tetragonal Zr$_4$ScN$_4$ [I4/m], (001)-oriented surface, t$_{film}$ = 9.1 Å / DFT (r2SCAN) / γ$_{surf}$: 1.55 J/m²
rhombohedral Zr$_3$O [R$\bar{3}$c], (10$\bar{1}$0)-oriented surface, t$_{film}$ = 8.1 Å / hybrid DFT (HSE06) (remark: doubtful: it includes the strain energy of another functional's geometry) / γ$_{surf}$: 1.97 J/m²
orthorhombic Nb$_2$Ta [Cmmm], (010)-oriented surface, t$_{film}$ = 20.8 Å / DFT (PBEsol) / γ$_{surf}$: 2.50 J/m²
orthorhombic SnAg$_5$ [Cmmm], (100)-oriented surface, t$_{film}$ = 4.2 Å / DFT (PBEsol) / γ$_{surf}$: 0.98 J/m²
rhombohedral ZnMg$_5$ [R32], (10$\bar{1}$0)-oriented surface, t$_{film}$ = 4.6 Å / hybrid DFT (HSE06) (remark: doubtful: it includes the strain energy of another functional's geometry) / γ$_{surf}$: 0.80 J/m²
rhombohedral Zn$_2$Hg$_2$CdTe$_5$ [R3m], (010)-oriented surface, t$_{film}$ = 6.7 Å / DFT (PBEsol) / γ$_{surf}$: 0.25 J/m²
tetragonal Ni$_6$PdPt$_2$ [P4$_2$/mnm], (100)-oriented surface, t$_{film}$ = 15.3 Å / DFT (r2SCAN) / γ$_{surf}$: 2.29 J/m²
cubic PtRhGe [F$\bar{4}$3m], (110)-oriented surface, t$_{film}$ = 4.1 Å / DFT (r2SCAN) / γ$_{surf}$: 1.79 J/m²
orthorhombic Ga$_5$AgCa$_6$ [Cmmm], (010)-oriented surface, t$_{film}$ = 15.3 Å / MACE-MPA-0 (machine-learned potential) (remark: doubtful: the cells may differ in a second way, such as a distortion that only some of them made, so their differences needn't come from the stated change) / γ$_{surf}$: 0.61 J/m²
rhombohedral SnCd$_2$Pb$_2$Se$_5$ [R$\bar{3}$m], (100)-oriented surface, t$_{film}$ = 10.7 Å / DFT (PBEsol) / γ$_{surf}$: 0.56 J/m²
tetragonal CaSrO$_2$ [P4/mmm], (110)-oriented surface, t$_{film}$ = 17.4 Å / DFT (r2SCAN) / γ$_{surf}$: 0.61 J/m²
La2GaTe [R-3m], (11-20) surface, 6.5 Å film / r2SCAN+SOC (remark: doubtful: it includes the strain energy of another functional's geometry) / γ$_{surf}$: 0.86 J/m²
tetragonal Ga$_5$FeRu$_4$ [P4/mmm], (110)-oriented surface, t$_{film}$ = 8.4 Å / N12 (remark: doubtful: it includes the strain energy of another functional's geometry) / γ$_{surf}$: 1.86 J/m²
orthorhombic Mo$_3$WNb$_2$ [Cmmm], (010)-oriented surface, t$_{film}$ = 20.2 Å / PET-OMAD-S (machine-learned potential) / γ$_{surf}$: 2.98 J/m²
LiBeN [P21/c], (001) surface, 4.7 Å film / PET-OMat-S (machine-learned potential) / γ$_{surf}$: 2.37 J/m²
tetragonal Y$_2$MgSe$_3$ [I4/mmm], (110)-oriented surface, t$_{film}$ = 11.2 Å / r2SCAN+SOC (remark: doubtful: it includes the strain energy of another functional's geometry) / γ$_{surf}$: 0.52 J/m²
RhSn2 [I4/mcm], (101) surface, 4.2 Å film / PET-OMat-S (machine-learned potential) / γ$_{surf}$: 0.79 J/m²
YNi2B2C [I4/mmm], (100) surface, 5.3 Å film / PET-OMat-S (machine-learned potential) / γ$_{surf}$: 2.06 J/m²
hexagonal Al$_3$PtNb$_2$ [P6$_3$/mmc], (10$\bar{1}$0)-oriented surface, t$_{film}$ = 9.0 Å / BEEF-vdW (remark: doubtful: it includes the strain energy of another functional's geometry) / γ$_{surf}$: 2.11 J/m²
monoclinic Au$_8$Pd$_3$ [C2/m], (100)-oriented surface, t$_{film}$ = 8.6 Å / HISS (remark: doubtful: it includes the strain energy of another functional's geometry) / γ$_{surf}$: 1.27 J/m²
Pb3Se2Te [P2/m], (110) surface, 3.8 Å film / mBEEF (remark: doubtful: it includes the strain energy of another functional's geometry) / γ$_{surf}$: 0.38 J/m²
tetragonal Ir$_2$SrSi$_2$ [P4/nmm], (100)-oriented surface, t$_{film}$ = 8.3 Å / BLYP (remark: doubtful: it includes the strain energy of another functional's geometry) / γ$_{surf}$: 0.91 J/m²
orthorhombic GaZn$_3$Cu [Cmcm], (100)-oriented surface, t$_{film}$ = 8.6 Å / hybrid DFT (HSE06) (remark: doubtful: it includes the strain energy of another functional's geometry) / γ$_{surf}$: 0.76 J/m²
Li3BrI2 [Imm2], (100) surface, 10.9 Å film / r2SCAN+rVV10 / γ$_{surf}$: 0.24 J/m²
trigonal PdCoSb$_2$ [P$\bar{3}$m1], (10$\bar{1}$0)-oriented surface, t$_{film}$ = 17.1 Å / rMS-RPBEl (remark: doubtful: it includes the strain energy of another functional's geometry) / γ$_{surf}$: 0.89 J/m²
rhombohedral Na$_5$HCl$_4$ [R$\bar{3}$m], (11$\bar{2}$0)-oriented surface, t$_{film}$ = 3.9 Å / PET-OMat-S+D3(BJ) (machine-learned potential) / γ$_{surf}$: 0.42 J/m²
tetragonal yttrium niobate, (001)-oriented surface, t$_{film}$ = 10.9 Å / hybrid DFT (HSE06) / γ$_{surf}$: 0.86 J/m²
hexagonal W$_2$VCN$_2$ [P$\bar{6}$m2], (11$\bar{2}$0)-oriented surface, t$_{film}$ = 8.5 Å / MACE-MPA-0 (machine-learned potential) / γ$_{surf}$: 2.44 J/m²
MgFe6Ge4 [R-3m], (0001) surface, 6.5 Å film / DFT (PBEsol) / γ$_{surf}$: 1.63 J/m²
tetragonal NiCaSb$_2$ [P4/nmm], (100)-oriented surface, t$_{film}$ = 6.5 Å / HISS (remark: doubtful: it includes the strain energy of another functional's geometry) / γ$_{surf}$: 0.81 J/m²
monoclinic Cu$_4$Ni$_3$ [C2/m], (100)-oriented surface, t$_{film}$ = 12.3 Å / MEAM (force field) / γ$_{surf}$: 1.47 J/m²
orthorhombic InLa$_2$ [Pnma], (001)-oriented surface, t$_{film}$ = 14.6 Å / DFT (PBEsol) / γ$_{surf}$: 1.00 J/m²